{"formula": "WSSe", "sg": "P-6m2", "case": "neutral W-on-S antisite, 24-atom cell", "xc": "DFT-LDA", "remark": "doubtful: the moment doesn't fit the electron count, so bands are partly filled on this k-mesh", "net spin magnetic moment per cell [μB]": 1.629, "largest atomic spin magnetic moment [μB]": 0.847}
{"formula": "NaCl-type potassium iodide", "case": "substitutional Pb impurity at the K site, 1 out of 16", "xc": "DFT (PBEsol)", "net spin magnetic moment per cell [μB]": 0.998, "largest atomic spin magnetic moment [μB]": 0.291}
{"formula": "ordered Sr₀.₅Ca₀.₅F₂", "sg": "R-3m, #166", "case": "substitutional Ag impurity at the Ca site, -1.5% biaxial strain in the (0001) plane (cubic {111}), 1 in 4 substituted", "xc": "DFT (PBEsol)", "net spin magnetic moment per cell [μB]": 1, "largest atomic spin magnetic moment [μB]": 0.538}
{"formula": "PtZnSn2", "sg": "P-3m1", "case": "Fe substituting for Pt, 1 in 9", "xc": "DFT (PBE)", "remark": "doubtful", "net spin magnetic moment per cell [μB]": 2.126, "largest atomic spin magnetic moment [μB]": 2.020}
{"formula": "NaAgCl₂", "sg": "P3m1, #156", "case": "substitutional Cd impurity at the Na site (site 2 of 3), 16.7% Cd doping", "xc": "vdW-DF-C09", "remark": "doubtful", "net spin magnetic moment per cell [μB]": 0.221, "largest atomic spin magnetic moment [μB]": 0.115}
{"formula": "ruthenium disulfide (RuS₂)", "sg": "Pnnm, #58", "case": "substitutional Mn impurity at the Ru site, 1 out of 8", "xc": "DFT (PBEsol)", "net spin magnetic moment per cell [μB]": 1, "largest atomic spin magnetic moment [μB]": 1.213}
{"formula": "RbKBrI", "sg": "P4/mmm", "case": "Ba substituting for Rb, 12.5% Ba", "xc": "DFT (PBE)", "remark": "doubtful", "net spin magnetic moment per cell [μB]": 0.340, "largest atomic spin magnetic moment [μB]": 0.006}
{"formula": "InGaSe2", "sg": "P-6m2", "case": "Zn substituting for In, 1 in 8", "xc": "DFT (PBEsol)", "remark": "doubtful: the moment doesn't fit the electron count, so bands are partly filled on this k-mesh", "net spin magnetic moment per cell [μB]": 0.538, "largest atomic spin magnetic moment [μB]": 0.023}
{"formula": "Rb2AgSb", "sg": "Cmcm", "case": "Mg substituting for Ag, 25% Mg", "xc": "DFT (r2SCAN)", "remark": "doubtful: the moment doesn't fit the electron count, so bands are partly filled on this k-mesh", "net spin magnetic moment per cell [μB]": 0.852, "largest atomic spin magnetic moment [μB]": 0.029}
{"formula": "tin disulfide (SnS₂)", "case": "substitutional As impurity at the S site in a sheet, 1 out of 24", "xc": "PBE+D3(BJ)", "net spin magnetic moment per cell [μB]": 1, "largest atomic spin magnetic moment [μB]": 0.471}
{"formula": "MgPbI4", "sg": "P-3m1", "case": "neutral Pb vacancy, 24-atom cell", "xc": "PBE+D3", "remark": "doubtful", "net spin magnetic moment per cell [μB]": 0.148, "largest atomic spin magnetic moment [μB]": 0.013}
{"formula": "ZrSnS₄", "sg": "P3m1, #156", "case": "substitutional Al impurity at the Sn site, 1 out of 4", "xc": "PBE+D3(BJ)", "remark": "doubtful", "net spin magnetic moment per cell [μB]": 0.154, "largest atomic spin magnetic moment [μB]": 0.012}
{"formula": "Y2Sc2AlN5", "sg": "R3m", "case": "C substituting for N (next to 3 Al and 3 Y), 6.67% C", "xc": "DFT (PBEsol)", "remark": "doubtful", "net spin magnetic moment per cell [μB]": 0.939}
{"formula": "AlN", "sg": "F-43m", "case": "neutral N interstitial, 54-atom cell", "xc": "DFT (PBE)", "net spin magnetic moment per cell [μB]": 1, "largest atomic spin magnetic moment [μB]": 0.319}
{"formula": "GaAl₃PAs₃", "sg": "Pm, #6", "case": "neutral vacancy on the As sublattice (next to 3 Al and 1 Ga), 32-atom host supercell", "xc": "DFT (PBEsol)", "remark": "doubtful", "net spin magnetic moment per cell [μB]": 0.214, "largest atomic spin magnetic moment [μB]": 0.021}
{"formula": "Sc₃GaAl₂N₆", "sg": "P1, #1", "case": "substitutional Hg impurity at the Al site (site 1 of 2), 1 out of 4", "xc": "DFT (PBEsol)", "remark": "doubtful: the moment doesn't fit the electron count, so bands are partly filled on this k-mesh", "net spin magnetic moment per cell [μB]": 0.875, "largest atomic spin magnetic moment [μB]": 0.238}